Relaxed structures from a DFT study of the aqueous equilibrium [Cr(SO4)(H2O)5]⁺ + SO4²⁻ ⇌ [Cr(SO4)2(H2O)4]⁻ + H2O; ligand, in any protonation state: sulfate

They can include metastable forms and fragments. Learned potentials proposed many of the starting structures.

A dissolved species (1 Cr, 8 H, 12 O and 2 S atoms, charge -1, quartet), relaxed in B3LYP-D4 in a continuum of water:
23
pbc="F F F"
Cr 0.012 -0.085 0.02
O 3.417 -0.677 0.443
S 2.931 0.636 0.928
O 1.433 0.46 1.249
O 3.598 1.061 2.148
O 3.017 1.65 -0.15
O -1.407 -0.65 -1.2
S -2.912 -0.779 -0.888
O -3.034 -1.766 0.211
O -3.366 0.558 -0.436
O -3.58 -1.212 -2.104
O 0.765 1.129 -1.404
O -0.725 -1.348 1.412
O -1.172 1.38 0.742
O 1.2 -1.575 -0.647
H 1.638 1.512 -1.093
H 0.198 1.868 -1.681
H -0.773 -0.993 2.315
H -1.649 -1.635 1.153
H -2.091 1.294 0.349
H -0.864 2.289 0.586
H 1.222 -1.699 -1.611
H 2.143 -1.418 -0.344

A dissolved species (1 Cr, 6 H, 11 O and 2 S atoms, charge -1, quartet), relaxed in B3LYP-D4 in a continuum of water:
20
pbc="F F F"
Cr -0.167 -0.254 0.271
O -0.184 0.882 -1.312
S 0.991 1.7 -1.889
O 0.505 2.39 -3.072
O 1.422 2.636 -0.823
O 2.07 0.733 -2.197
O -2.038 0.24 0.747
S -2.703 -0.914 -0.028
O -1.413 -1.571 -0.554
O -3.405 -1.804 0.875
O -3.512 -0.41 -1.118
O 1.54 -1.098 -0.394
O 0.027 -1.389 1.962
O 0.743 1.234 1.286
H 2.234 -1.263 0.266
H 1.94 -0.53 -1.118
H -0.52 -1.123 2.721
H -0.104 -2.347 1.857
H 1.469 0.976 1.879
H 1.106 1.912 0.641

A dissolved species (1 Cr, 8 H, 12 O and 2 S atoms, charge -1, quartet), relaxed in B3LYP-D4 in a continuum of water:
23
pbc="F F F"
Cr -0.141 0.016 -0.177
O -1.049 2.183 3.449
S -1.44 1.27 2.387
O -0.25 1.143 1.417
O -2.584 1.78 1.592
O -1.729 -0.096 2.888
O 1.68 -0.511 0.275
S 2.888 -0.632 -0.678
O 2.507 -1.609 -1.726
O 4.026 -1.073 0.111
O 3.092 0.71 -1.273
O -0.907 -1.535 0.861
O -0.076 -1.14 -1.842
O -2.01 0.6 -0.685
O 0.604 1.567 -1.236
H -1.261 -1.193 1.736
H -0.264 -2.236 1.065
H -0.667 -1.912 -1.834
H 0.858 -1.481 -1.971
H -2.626 -0.104 -0.947
H -2.435 1.098 0.076
H 0.199 1.717 -2.107
H 1.586 1.436 -1.383

A dissolved species (1 Cr, 8 H, 12 O and 2 S atoms, charge -1, quartet), relaxed in B3LYP-D4 in a continuum of water:
23
pbc="F F F"
Cr 0.023 -0.11 0.09
O -1.202 0.234 -1.391
S -1.701 -0.773 -2.447
O -2.386 -1.861 -1.707
O -2.595 -0.062 -3.345
O -0.497 -1.296 -3.136
O 0.899 1.616 -0.18
S 1.378 2.6 0.906
O 2.355 1.865 1.747
O 0.184 2.969 1.702
O 1.976 3.743 0.234
O -0.923 -1.856 0.468
O 1.344 -0.541 1.56
O -1.247 0.789 1.377
O 1.284 -0.978 -1.228
H -1.566 -2.059 -0.277
H -0.358 -2.638 0.58
H 0.971 -0.892 2.386
H 1.864 0.285 1.796
H -0.869 1.674 1.658
H -1.451 0.29 2.185
H 0.782 -1.217 -2.062
H 1.735 -1.782 -0.919

A dissolved species (1 Cr, 6 H, 11 O and 2 S atoms, charge -1, quartet), relaxed in B3LYP-D4 in a continuum of water:
20
pbc="F F F"
Cr 0.269 0.262 0.16
O -0.325 1.021 1.904
S 0.674 0.225 2.765
O 1.378 -0.522 1.617
O 1.596 1.114 3.444
O -0.017 -0.7 3.64
O -1.036 -1.183 0.253
S -1.82 -1.81 -0.918
O -2.596 -0.714 -1.546
O -2.674 -2.85 -0.367
O -0.813 -2.344 -1.866
O 1.174 -0.705 -1.362
O -1.01 1.298 -1.007
O 1.605 1.784 -0.133
H 0.556 -1.4 -1.735
H 1.487 -0.161 -2.105
H -0.627 1.745 -1.781
H -1.732 0.686 -1.343
H 1.38 2.643 0.266
H 2.531 1.608 0.111

A dissolved species (1 Cr, 8 H, 12 O and 2 S atoms, charge -1, quartet), relaxed in B3LYP-D4 in a continuum of water:
23
pbc="F F F"
Cr 0.141 -0.098 0.056
O -1.901 -0.172 2.887
S -1.409 1.165 2.476
O -1.123 1.084 0.964
O -2.398 2.21 2.683
O -0.116 1.464 3.139
O -1.161 -0.448 -1.359
S -0.901 -0.51 -2.878
O -0.35 0.81 -3.269
O 0.108 -1.575 -3.093
O -2.166 -0.801 -3.531
O -0.599 -1.635 1.136
O 0.844 1.455 -1.027
O 1.525 0.247 1.493
O 1.419 -1.391 -0.83
H 0.059 -2.243 1.512
H 0.502 1.389 -1.968
H 1.101 0.773 2.236
H 2.345 -1.105 -0.907
H 1.095 -1.599 -1.757
H 2.322 0.728 1.215
H 1.812 1.538 -1.078
H -1.15 -1.285 1.898

A dissolved species with 12 outer waters (1 Cr, 32 H, 24 O and 2 S atoms, charge -1, quartet), relaxed in B3LYP-D4 in a continuum of water:
59
pbc="F F F"
Cr 0.336 -0.213 0.041
O 4.335 0.52 0.058
S 3.171 1.337 0.425
O 2.033 0.401 0.805
O 3.458 2.168 1.61
O 2.726 2.174 -0.715
O -1.354 -0.869 -0.69
S -2.776 -0.792 -0.15
O -2.807 -1.513 1.14
O -3.099 0.64 0.065
O -3.641 -1.404 -1.159
O 0.815 0.543 -1.74
O -0.125 -1.031 1.818
O -0.606 1.506 0.594
O 1.139 -1.956 -0.51
H 1.462 1.279 -1.664
H 0.068 0.795 -2.387
H 0.16 -0.552 2.672
H -1.076 -1.262 1.893
H -1.576 1.433 0.411
H -0.274 2.362 0.188
H 0.676 -2.384 -1.299
H 2.118 -1.939 -0.722
O -1.072 1.047 -3.425
H -1.778 1.575 -2.977
H -1.47 0.154 -3.551
O -0.484 2.573 3.249
H 0.267 3.182 3.05
H -0.669 2.174 2.375
O -2.028 -4.169 1.218
H -2.342 -3.237 1.191
H -2.744 -4.664 1.645
O 0.504 3.729 -0.288
H 0.159 4.185 -1.07
H 1.356 3.315 -0.563
O -3 2.433 -2.046
H -3.851 2.477 -2.507
H -3.139 1.797 -1.308
O -0.053 -3.131 -2.54
H -0.747 -2.555 -2.932
H -0.556 -3.868 -2.112
O 1.601 4.164 2.33
H 1.167 4.294 1.464
H 2.289 3.491 2.134
O -2.14 -1.519 -3.536
H -2.765 -1.528 -2.777
H -2.649 -1.825 -4.302
O 0.595 0.177 3.993
H 0.219 1.081 3.846
H 1.573 0.316 4.005
O 3.311 0.667 3.953
H 3.416 1.247 3.166
H 3.599 1.207 4.705
O -1.43 -5.128 -1.268
H -2.267 -5.322 -1.717
H -1.69 -4.785 -0.376
O 3.742 -1.91 -1.035
H 3.89 -1.857 -1.992
H 4.022 -1.031 -0.683

A dissolved species with 12 outer waters (1 Cr, 32 H, 24 O and 2 S atoms, charge -1, quartet), relaxed in B3LYP-D4 in a continuum of water:
59
pbc="F F F"
Cr 0.211 -0.707 0.269
O 3.75 -1.001 0.37
S 3.174 0.305 0.717
O 1.747 0.065 1.232
O 3.896 0.992 1.788
O 3.06 1.17 -0.486
O -1.326 -1.46 -0.695
S -2.82 -1.188 -0.765
O -3.475 -1.881 0.359
O -3.011 0.287 -0.641
O -3.284 -1.674 -2.063
O 0.657 0.413 -1.337
O -0.107 -1.901 1.837
O -0.929 0.75 1.028
O 1.354 -2.165 -0.507
H 1.488 0.932 -1.212
H -0.053 0.972 -1.761
H -0.48 -1.473 2.674
H -0.694 -2.689 1.656
H -1.739 0.885 0.486
H -0.507 1.637 1.21
H 1.235 -2.263 -1.516
H 2.307 -1.998 -0.33
O 3.153 -1.349 -4.319
H 2.886 -0.875 -5.121
H 3.608 -0.67 -3.759
O -1.251 -0.991 -3.945
H -1.991 -1.32 -3.393
H -1.18 -0.054 -3.683
O -1.404 1.551 -2.52
H -2.111 1.273 -1.895
H -1.508 2.506 -2.647
O -3.597 -0.527 2.869
H -3.521 -1.082 2.066
H -3.882 0.34 2.506
O 4.473 0.449 -2.74
H 4.668 1.277 -3.204
H 3.975 0.72 -1.934
O 0.978 -2.421 -3.052
H 0.193 -1.896 -3.341
H 1.749 -2.019 -3.525
O 2.815 3.595 1.867
H 3.194 4.058 1.105
H 3.267 2.721 1.879
O 0.157 3.059 1.712
H 1.119 3.302 1.68
H -0.343 3.887 1.656
O -1.1 -0.792 3.985
H -0.538 0.018 3.966
H -1.99 -0.548 3.631
O -4.411 1.693 1.351
H -3.889 2.503 1.46
H -4.002 1.237 0.584
O -1.822 -3.884 1.33
H -2.173 -4.288 2.138
H -2.534 -3.285 1.01
O 0.838 1.155 3.718
H 1.262 0.697 2.964
H 0.462 1.949 3.291
